Calculated properties

Q: What does DFT-r2SCAN give for PbHfO3 (lead hafnate) in R-3?
A: The density is 8.27 g/cm³, the energy above competing phases is 56 meV/atom and the cohesive energy is 6.26 eV/atom.